HfO2 (Pca21), Al on Hf's site, charge 0, spin 1/2, about C1 symmetry, nucleus: O with 3 Hf at 2.01 to 2.22 Å, 2.67 Å from the atom with the most spin
functional: r²SCAN on HSE06 geometries
remark: a lower, rearranged state exists; the electron may be partly the host's own; in a test radical the isotropic part was over 25% off the all-electron value
isotropic hyperfine parameter a for ¹⁷O: -13.7 MHz
axial component of the ¹⁷O hyperfine tensor, (A∥ − A_iso)/2: -11.7 MHz

α-quartz SiO2 (P3221), B on Si's site next to Ge on Si's site, charge 0, spin 1/2, about C1 symmetry, nucleus: O with 1 Ge at 1.77 Å, with the most spin
functional: hybrid DFT (HSE06)
isotropic hyperfine parameter a for ¹⁷O: -37.3 MHz
axial component of the ¹⁷O hyperfine tensor, (A∥ − A_iso)/2: -138 MHz
¹⁷O C_Q: -14.9 MHz
EFG asymmetry parameter η: 0.78
Voronoi atomic spin population ρ: 0.957 electrons
net s-electron spin within the atom's projector augmented-wave sphere: 0.012 electrons

cubic indium sesquioxide, N_{O} defect, charge 0, spin 1/2, about C1 symmetry, nucleus: O with 4 In at 2.15 to 2.25 Å, 2.89 Å from the atom with the most spin
functional: r²SCAN on HSE06 geometries
remark: in a test radical the isotropic part was over 25% off the all-electron value
isotropic hyperfine parameter a for ¹⁷O: -6.86 MHz
axial component of the ¹⁷O hyperfine tensor, (A∥ − A_iso)/2: -6.74 MHz

InGaZnO4 (P2/m), N on O's site next to a vacancy of In, Ga and Zn ordered in rows, charge 0, spin 1, on the In site with 6 O at a mean 2.19 Å and the O site with 1 Ga and 3 In at a mean 2.15 Å, about C1 symmetry, nucleus: O with 2 Ga at 1.87 to 2.19 Å and 2 Zn at 1.95 to 1.97 Å, 3.06 Å from the atom with the most spin
functional: PBEsol on HSE06 geometries
isotropic hyperfine parameter a for ¹⁷O: -4.89 MHz
axial component of the ¹⁷O hyperfine tensor, (A∥ − A_iso)/2: -2.22 MHz
Voronoi atomic spin population ρ: 0.026 electrons